{"compound": "thermal ALD of W on W(110) from WBr5, then N2H4", "system": "doses: 10 Pa for 2 s then 100 Pa for 10 s, with 5 s purges", "method": "a mean-field microkinetic model on rev-vdW-DF2 (worse than guessing on published processes)", "remark": "this model missed its lab check; saturation is unsure, as dense layers rebuild the surface; no growth of W, with solid W2N favoured; that may be false, as this functional puts deposition too far uphill", "net GPC (W, 100 °C) [atoms/nm²]": 0.00, "net GPC (W, 200 °C) [atoms/nm²]": 0.00, "net GPC (W, 300 °C) [atoms/nm²]": 0.00}
{"compound": "α-quartz SiO2(10-10) with a vicinal silanol density of 7.6 nm⁻²", "system": "etch step (*O)Si(OH)3 + H2O(g) + H2O(g) → *OH + H2O(g) + Si(OH)4(g) (H2O breaking the last Si-O back bond, with a second H2O as the proton's relay; once the site has reacted with 2 H2O), cell area 1.31 nm²", "method": "HSE06-D3(BJ)//r2SCAN+rVV10", "remark": "not checked against measurements; other bonds change too", "E(separated products) − E(separated reactants) [eV]": 0.99, "E(adsorbed products) − E(separated reactants) [eV]": -0.81}